| Compound | Space group | System | Theory | r_min(Gd–Se), charge state q = +1 [Å] | off-centre displacement of the Gd atom at charge +1 [Å] | r_min(Gd–Se), charge state q = -1 [Å] | off-centre displacement of the Gd atom at charge -1 [Å] |
|---|---|---|---|---|---|---|---|
| cristobalite-like GeSe2 | I-42d | Gd at the Ge position | HSE06 | 2.74 | 2.00 | 2.73 | 0.04 |